When HgZn5S5Se (space group P3m1) (-2.4% uniaxial strain along [0001], other dimensions held) is calculated with LDA, the calculated smallest valence-to-conduction band gap at the same k-point is 1.081 eV. When CdGa3 (space group Cmmm) is calculated with r2SCAN+D4, the density of electronic states g(E) within roughly 0.2 eV on either side of the Fermi level is 0.342 states/eV per atom. We ran B1WC on SnGe4Si7 (space group P3m1) (+1.5% biaxial strain in the (0001) plane) and found that its calculated smallest valence-to-conduction band gap at the same k-point is 0.711 eV. When C12H10N2Te2 (space group P1, #1) (at p = 3 GPa) is calculated with HSE06+D3(BJ), the calculated VBM–CBM gap is 2.20 eV. We ran MACE-MPA-0 (machine-learned potential) on CaBiSbB2O7 (space group R3, #146) and found that its shear modulus (VRH average) is 17.61 GPa, its E_VRH is 49.64 GPa, its C11 is 120.9 GPa, its C12 is 105.7 GPa, its C13 is 58.64 GPa and its C33 is 136.8 GPa. We ran MACE-MPA-0 (machine-learned potential) on CuRhNi2Al2 (space group Amm2, #38) and found that its V/N is 12.6 Å3/atom. We ran LDA on SrScAgTe3 (space group Cmcm, #63) (remark: doubtful: it includes the strain energy of another functional's geometry) and found that its formation energy per atom is -1.08 eV atom⁻¹. We ran r2SCAN+rVV10 on Ge3Bi2Te6 (space group R-3m) (+5.4% shear strain between [1-100] and [0001]) and found that its effective mass of electrons is 0.14 m₀. When tantalum monophosphide (space group Cmcm, #63) ((001)-plane biaxial strain: -2%) is calculated with PBEsol, the V/N is 14.5 Å3/atom. When ordered Ta1.5Nb0.5Mo (space group I4/mmm, #139) ((001)-plane biaxial strain: -0.5%) is calculated with LDA, the calculated VBM–CBM gap is 0.00 eV. We ran HLE17 on PS3F (space group Pc) (+2.4% biaxial strain in the (100) plane) and found that its calculated smallest valence-to-conduction band gap at the same k-point is 2.766 eV. When Ti2NbRuN4 (space group P-6m2, #187) is calculated with HSE03, the calculated VBM–CBM gap is 0.00 eV. We ran r2SCAN+rVV10 on CdLa2MnO6 (space group R-3) and found that its effective mass of electrons is 1.46 m₀. When MgHg2Zn3S6 (space group Cm, #8) is calculated with mBJ, the mh* (harmonic average over directions) is 0.710 m₀. We ran r²SCAN on Rb2Co2O3F2 (space group Cm, #8) and found that its magnetic moment per atom is 0.00 μB per atom. We ran PET-OMat-S (machine-learned potential) on Ba5V5O14 (space group P-3m1) (+0.5% biaxial strain in the (0001) plane) and found that its energy relative to the unstrained structure is 0.448 meV atom⁻¹ and its mean biaxial stress (tension positive) is 0.922 GPa. We ran Hartree-Fock+SOC on KIrTe2 (space group P-3m1) (remark: without LO-TO splitting) and found that its highest-frequency Γ mode without LO–TO splitting is 186 cm-1. When HfV2C2 (space group C2/m, #12) (atomic ordering with Immm symmetry) is calculated with r²SCAN, the density of electronic states g(E) within roughly 0.4 eV on either side of the Fermi level is 0.361 states/eV per atom. We ran r2SCAN+rVV10 on CoNi12Au3 (space group P4/mmm, #123) and found that its calculated VBM–CBM gap is 0.00 eV. When GaP (space group R-3m) (+4.5% shear strain between [11-20] and [1-100]) is calculated with GLLB-SC, the calculated smallest valence-to-conduction band gap at the same k-point is 1.675 eV. In experiments on unstrained GaP (F-43m), the smallest direct gap is 2.9 eV (300 K). We ran r²SCAN on Gd2MoO2 (space group I4/mmm, #139) (+2% [001] uniaxial strain, lateral dimensions fixed) and found that its density of electronic states g(E) within roughly 0.2 eV on either side of the Fermi level is 0.135 states/eV per atom, its spin polarisation of the electronic states near the Fermi level is -46.52 % and its largest local spin magnetic moment μ_spin is 6.782 μ_B. When CdI3 (space group C2, #5) ((100)-plane biaxial strain: +2.4%) is calculated with DD-r2SCANH, the calculated smallest valence-to-conduction band gap at the same k-point is 3.649 eV and the median optical transition energy is 7.410 eV. We ran PBEsol+DMFT on LiMgLa2Ru2Si4 (space group C222, #21) ((001)-plane biaxial strain: +1.5%) and found that its largest long-lived d-shell local moment in the paramagnetic state is 0.187 μ_B, its highest instantaneous on-site magnetic moment of the d electrons is 1.483 μ_B and its quasiparticle mass enhancement is 1.111. We ran r²SCAN on MnCoNi14 (space group Amm2) and found that its density of electronic states g(E) within roughly 0.4 eV on either side of the Fermi level is 1.045 states/eV per atom, its spin polarisation of the electronic states near the Fermi level is -72.35 % and its largest local spin magnetic moment μ_spin is 3.549 μ_B.